Computed values

Within r²SCAN, RuSi (space group Pm-3m) (under a constant hydrostatic pressure of 4 GPa, in tension along [100], other stresses relaxed, stress and strain counted from the hydrostatic state) (remark: past the first instability in r2SCAN) is found to have a lowest phonon frequency at 8.8% tensile strain (small-supercell wavevectors, translational modes excluded, negative if imaginary) of -0.47 THz and a lowest phonon frequency at 10% tensile strain (small-supercell wavevectors, translational modes excluded, negative if imaginary) of -2.37 THz.
InAs (space group F-43m) (under a constant hydrostatic pressure of 4 GPa, in tension along [100], other stresses relaxed, stress and strain counted from the hydrostatic state) was studied in r²SCAN, where its lowest phonon frequency at 17.5% tensile strain (small-supercell wavevectors, translational modes excluded, negative if imaginary) equals 1.08 THz.
SrF2 (space group Fm-3m) (fluorite-type structure, in tension along [100], other stresses relaxed) was studied in r²SCAN (remark: past the first instability in r2SCAN), where its lowest phonon frequency at 17.5% tensile strain (small-supercell wavevectors, translational modes excluded, negative if imaginary) equals -2.16 THz, its lowest phonon frequency at 27.5% tensile strain (small-supercell wavevectors, translational modes excluded, negative if imaginary) equals -5.16 THz and its lowest phonon frequency at 42.5% tensile strain (small-supercell wavevectors, translational modes excluded, negative if imaginary) equals -7.34 THz.
TaAl3 (space group I4/mmm) (D022 structure, in tension along [111], other stresses relaxed) was studied in r²SCAN (remark: past the first instability in r2SCAN), where its lowest phonon frequency at 15% tensile strain (small-supercell wavevectors, translational modes excluded, negative if imaginary) equals -1.43 THz and its lowest phonon frequency at 17.5% tensile strain (small-supercell wavevectors, translational modes excluded, negative if imaginary) equals -2.49 THz.
Within r²SCAN, Si3N4 (space group P31c) (α-Si3N4-type structure, in shear on (11-20) along [0001], other stresses relaxed) (remark: the indices depend on the axes' setting, which may be turned 180° about c from the usual one) is found to have a lowest zone-center optical phonon frequency at 28% shear strain (negative if imaginary) of 4.55 THz.
Within GGA-PBEsol, Fe (space group Im-3m) (in tension along [110], other stresses relaxed) (remark: past the first instability in PBEsol) is found to have a lowest phonon frequency at 15% tensile strain (small-supercell wavevectors, translational modes excluded, negative if imaginary) of 3.21 THz, a lowest phonon frequency at 17.5% tensile strain (small-supercell wavevectors, translational modes excluded, negative if imaginary) of 2.86 THz and a lowest phonon frequency at 27.5% tensile strain (small-supercell wavevectors, translational modes excluded, negative if imaginary) of -1.29 THz.
Within r²SCAN, LiTaO3 (space group R3c) (LiNbO3-type structure, in biaxial tension in (11-20), equal strains in the plane, free along its normal) (remark: past the first instability in r2SCAN) is found to have a lowest phonon frequency at 8% biaxial strain (small-supercell wavevectors, translational modes excluded, negative if imaginary) of 2.36 THz and a lowest phonon frequency at 12% biaxial strain (small-supercell wavevectors, translational modes excluded, negative if imaginary) of 1.28 THz.
Within r²SCAN, TiB2 (space group P6/mmm) (AlB2-type structure, in shear on (10-10) along [-12-10], other stresses relaxed) is found to have a frequency of the softest non-translational phonon mode in a small supercell under 28% shear strain (negative values denote imaginary modes) of 4.42 THz.
Ni2Al3 (space group P-3m1) (D513 structure, in shear on (10-11) along [-12-10], other stresses relaxed) was studied in r²SCAN (remark: the indices depend on the axes' setting, which may be turned 180° about c from the usual one), where its frequency of the softest non-translational phonon mode in a small supercell under 24.5% shear strain (negative values denote imaginary modes) equals 1.89 THz.
Within r²SCAN, NbAl3 (space group I4/mmm) (D022 structure, in compression along [001], other stresses relaxed) is found to have a lowest phonon frequency at 14% compressive strain (small-supercell wavevectors, translational modes excluded, negative if imaginary) of 2.23 THz.
Within r²SCAN, Pd2Al3 (space group P-3m1) (D513 structure, in tension along [2-1-10], other stresses relaxed) is found to have a lowest phonon frequency at 10% tensile strain (small-supercell wavevectors, translational modes excluded, negative if imaginary) of 1.87 THz and a lowest phonon frequency at 12.5% tensile strain (small-supercell wavevectors, translational modes excluded, negative if imaginary) of 1.25 THz.
Within r²SCAN, BAs (space group F-43m) (under a constant hydrostatic pressure of 8 GPa, in tension along [100], other stresses relaxed, stress and strain counted from the hydrostatic state) is found to have a lowest phonon frequency at 27.5% tensile strain (small-supercell wavevectors, translational modes excluded, negative if imaginary) of 3.59 THz.
Within r²SCAN, Ru (space group Fm-3m) (in uniaxial strain normal to (110), lateral lattice held) (remark: run without spin, though a magnetic state lies lower at the highest stress) is found to have a lowest phonon frequency at 3% tensile strain (small-supercell wavevectors, translational modes excluded, negative if imaginary) of 2.14 THz.
Within r²SCAN, TiN (space group Fm-3m) (in uniaxial strain normal to (111), lateral lattice held) (remark: past the first instability in r2SCAN) is found to have a lowest phonon frequency at 12% tensile strain (small-supercell wavevectors, translational modes excluded, negative if imaginary) of -0.77 THz.
Ti5Si3 (space group P63/mcm) (Mn5Si3-type structure, in tension along [0001], other stresses relaxed) was studied in r²SCAN (remark: run without spin, though a magnetic state lies lower at the highest stress; past the first instability in r2SCAN), where its lowest phonon frequency at 10% tensile strain (small-supercell wavevectors, translational modes excluded, negative if imaginary) equals 1.13 THz and its lowest phonon frequency at 17.5% tensile strain (small-supercell wavevectors, translational modes excluded, negative if imaginary) equals -4.08 THz.
Within r²SCAN, ZnO (space group P6_3mc) (wurtzite structure, under a constant hydrostatic pressure of 4 GPa, in tension along [2-1-10], other stresses relaxed, stress and strain counted from the hydrostatic state) is found to have a lowest phonon frequency at 15% tensile strain (small-supercell wavevectors, translational modes excluded, negative if imaginary) of 1.93 THz.
Within r²SCAN, NiAl3 (space group Pnma) (cementite-type structure, axes c < a < b, in shear on (010) along [100], other stresses relaxed) is found to have a lowest zone-center optical phonon frequency at 21% shear strain (negative if imaginary) of 2.40 THz.